{"formula": "Zn₂GeSe₄", "sg": "No. 82", "xc": "r²SCAN", "static relative permittivity εs entering the polaron model": 10.2}
{"formula": "Li₆BeO₄", "sg": "No. 63", "xc": "r²SCAN", "static relative permittivity εs entering the polaron model": 7.0, "mean LO-phonon energy ELO [meV]": 98}
{"formula": "MgZnSe₂", "sg": "No. 122", "xc": "r²SCAN+rVV10", "static relative permittivity εs entering the polaron model": 7.9}
{"formula": "Bi₂InO₄Br", "sg": "No. 123", "xc": "r²SCAN", "static relative permittivity εs entering the polaron model": 20.8}